Calculated properties

At the HSE06 hybrid DFT level, MnSi2 (#123) shows a K0 of 189 GPa.

At the rVV10 level, Hf2ZrSnSe4S4 (#12) shows a K0 of 36 GPa.

At the MACE-MPA-0 (machine-learned potential) level, TlAsTe2 (#160) shows a K0 of 28 GPa.

According to DFT (PBEsol), TiNbAl2 (#123) has a K0 of 139 GPa.

According to DFT (PBEsol), FeGa2Te4 (#111) (remark: not the ground state) has a K0 of 36 GPa.

At the DFT (PBEsol) level, AuGaTe2 (#122) shows a K0 of 55 GPa.

At the HSE06 hybrid DFT level, PdPtH6 (#148) shows a K0 of 27 GPa.

According to DFT (PBEsol), InScZnO4 (R3m) has a K0 of 157 GPa.

According to DFT (PBEsol), Pd7In (#139) has a K0 of 189 GPa.

At the MACE-MPA-0 (machine-learned potential) level, Cd2HgMgSe4 (#25) shows a K0 of 40 GPa.

At the DFT (PBEsol) level, SrCoO6I (P312) shows a K0 of 108 GPa.

According to DFT (PBEsol), Y4NbV3Si4 (#121) has a K0 of 105 GPa.

At the DFT (PBEsol) level, In2H2O2SeS (Pm) shows a K0 of 46 GPa.

At the PET-MAD-S 1.6 (machine-learned potential) level, In6PSb5 (#156) shows a K0 of 46 GPa.

At the SevenNet-l3i5+D3(BJ) (machine-learned potential) level, As2SSe2 (#166) shows a K0 of 57 GPa.

At the PET-MAD-S 1.6 (machine-learned potential) level, Al5P3AsSb (R3m) shows a K0 of 70 GPa.

At the MACE-MPA-0 (machine-learned potential) level, Hf3GeC (#63) shows a K0 of 164 GPa.

According to DFT (PBEsol), Hg2MgSSe2 (#156) has a K0 of 52 GPa.

According to DFT (PBEsol), YAg3Ge (#99) has a K0 of 90 GPa.

At the PET-MAD-S 1.6+D3(BJ) (machine-learned potential) level, Y2ScInN4 (#65) shows a K0 of 169 GPa.

At the r2SCAN meta-GGA level, CrVO4-type TlPO4 shows a K0 of 76 GPa.

According to SevenNet-l3i5 (machine-learned potential), Cd2HgZnTeSe2S (#6) has a K0 of 45 GPa.

At the DFT (PBEsol) level, TaW3Mo4 (#47) shows a K0 of 288 GPa.

At the DFT (PBEsol) level, MoTa2VC3 (R3m) shows a K0 of 291 GPa.